crystal; space group; case; method; result
Ge2B2O5; P1; at 300 K; r2SCAN; "median velocity of phonons carrying heat along the best-conducting direction 2.7 km/s; median lifetime of phonons carrying heat along the best-conducting direction 12 ps"
PbFCl-type PrOCl; -; temp. 600 K; r2SCAN; "median heat-carrier speed in the least thermally conductive direction 1.7 km/s; median phonon lifetime (heat-carrying modes, minimum-κ direction) 4.3 ps"
TaN; I41md; temp. 300 K; r2SCAN; "median velocity of phonons carrying heat along the best-conducting direction 1.8 km/s; median lifetime of phonons carrying heat along the best-conducting direction 210 ps"
calcium ferrite-type MgAl2O4; -; temp. 300 K; r2SCAN; "median heat-carrier speed in the least thermally conductive direction 3.7 km/s; median phonon lifetime (heat-carrying modes, minimum-κ direction) 4.9 ps"
YSF; Pnma; at 300 K; r2SCAN; "median heat-carrier speed in the least thermally conductive direction 2.0 km/s; median phonon lifetime (heat-carrying modes, minimum-κ direction) 12 ps"
NaSnP; P63mc; temp. 600 K; r²SCAN+rVV10; "median heat-carrier speed in the least thermally conductive direction 1.3 km/s; median phonon lifetime (heat-carrying modes, minimum-κ direction) 5.6 ps"
TbB3O6; Pbcn; at 300 K; r2SCAN; "median heat-carrier speed in the least thermally conductive direction 2.2 km/s; median phonon lifetime (heat-carrying modes, minimum-κ direction) 8.4 ps"
IrSbS4; C2/m; at 600 K; r²SCAN+rVV10; "median velocity of phonons carrying heat along the best-conducting direction 2.6 km/s; median lifetime of phonons carrying heat along the best-conducting direction 12 ps"